First-principles data

- Si2N2O (Cmc2_1, No. 36), defect pair of a F substitutional on O and a vacant Si site (F_{O}–Va_{Si}), charge -2, spin 1/2, about C1 symmetry, nucleus: N with 2 Si at 1.68 Å, with the most spin: DFT-HSE06 ¹⁴N isotropic hyperfine coupling constant 52.3 MHz, dipolar hyperfine coupling T of ¹⁴N (A∥ = A_iso + 2T) 36.6 MHz, quadrupolar coupling constant CQ for nitrogen-14 5.15 MHz, EFG asymmetry parameter η 0.67, atomic spin population (Voronoi partitioning) 0.782 electrons, s-orbital spin population in the atom's PAW sphere 0.028 electrons